Computed values

α-cristobalite SiO2(101) with 4.9 single silanols per nm², band of the symmetric Mo-O stretch of OH bonded to Mo (mixed with the motion of the slab's own bonds; one mode per cell) at the reacting site after the step O-MoCl3(OH)* + H2O → O-MoCl2(OH)2* + HCl (earlier: MoCl5 binds at O-H and loses Cl as HCl, then H2O replaces the grafted group's Cl with OH, releasing HCl), 1.6 nm² cell by rev-vdW-DF2 (remark: such values missed their lab check in r2SCAN+rVV10; the product may have lower forms; less sure, as it couples to atoms that were held) → wave number (harmonic) 705 cm-1
OH/H-terminated Ge(100)-(2×1) (one of each per dimer, all OH on the same side of the dimer row), band of the Ge-O stretch of OH bonded to Ge (2 modes per cell) at the reacting site after the step O-H* + HfCl4 → O-HfCl3* + HCl, 1.3 nm² cell by GGA-PBEsol (remark: the product may have lower forms) → intensity-weighted band center in the harmonic approximation 635 cm-1
wurtzite GaN [P63mc], Ge on Ga's site next to Mg on Ga's site, charge 0, C1 symmetry, local vibrational mode: the 3rd highest of 4, in a phonon gap by r²SCAN (remark: its lab check passed, but had no case like this) → wave number within the harmonic approximation 370 cm-1, harmonic frequency with ²⁶Mg replacing ²⁴Mg at the defect's Mg site 364 cm-1
β-Si$_{3}$N$_{4}$(0001) surface terminated with 6.0 NH$_{2}$ and 6.0 NH per nm², band of the rock of NH2 bonded to Si (2 modes per cell) at the reacting site after the step N-H* + Si(nPr)(OMe)3 → N-Si(nPr)(OMe)2* + MeOH, 1.5 nm² cell by r2SCAN+rVV10 (remark: such values missed their lab check in r2SCAN+rVV10; the product may have lower forms) → intensity-weighted band center in the harmonic approximation 913 cm-1, harmonic wavenumber after deuteration (H → D) 723 cm-1
hydroxylated ($\bar{1}$11) surface of monoclinic HfO$_{2}$ with 2.3 terminal OH/nm² and 2.3 bridging OH/nm², band of the bend of OH bonded to Hf (one mode per cell) at the reacting site before the step O-H* + TaCl5 → O-TaCl4* + HCl, 1.3 nm² cell by rev-vdW-DF2 (remark: such values missed their lab check in r2SCAN+rVV10) → wave number (harmonic) 682 cm-1
cubic diamond (C), H$_{i}$-S$_{C}$ associate, charge -1, Cs symmetry, local vibrational mode: the 2nd highest of 3, a bend or wag of H across its bond to S by HSE06 at r2SCAN's lattice → wave number within the harmonic approximation 2014 cm-1
Mo(110) (clean), band of the C-H stretch of CH bonded to two C and Ru (5 modes per cell) at the reacting site after the step RuCp2 → Ru(C5H5)* + C5H5*, 1.1 nm² cell by GGA-PBEsol (remark: such values missed their lab check in r2SCAN+rVV10; the product may have lower forms) → intensity-weighted band center in the harmonic approximation 3162 cm-1
(001) face of silicon (2×1 structure, rest of the surface covered with H), band of the Si-H stretch of SiH bonded to three Si (one mode per cell) at the reacting site after the step Ge2H6(g) → Ge2H5* + H* (at the two atoms of one dimer (bare Si and bare Si)), 2.4 nm² cell by r2SCAN+rVV10 (remark: the product may have lower forms) → wave number (harmonic) 2156 cm-1, anharmonic wavenumber estimated from a Morse potential 2076 cm-1, harmonic wavenumber after deuteration (H → D) 1551 cm-1
a-InGaZnO$_{4}$ surface at a coverage of 6.9 OH/nm², band of the O-H stretch of hydrogen-bonded OH bonded to Ga and In (one mode per cell) at the reacting site before the step O-ZrCl3* + H2O → O-ZrCl2(OH)* + HCl (earlier: ZrCl4 binds at O-H and loses Cl as HCl), 1.2 nm² cell by rev-vdW-DF2 (remark: such values missed their lab check in r2SCAN+rVV10; one small patch, and a learned potential made the glass; other bonds also changed, which the equation doesn't show) → wave number (harmonic) 3210 cm-1
bare Rh(111), loss peak (mostly the umbrella of CH3 bonded to Al) in the infrared difference spectrum (after less before, reacting groups only, field normal to the surface, 20 cm-1 line width) of the step Cl* + AlMe2* → AlMe2Cl (earlier: AlMe2Cl monomer dissociates at its bond to Cl), 1.0 nm² cell by r2SCAN+rVV10 (remark: such values missed their lab check in r2SCAN+rVV10; the product may have lower forms) → wave number (harmonic) 1184 cm-1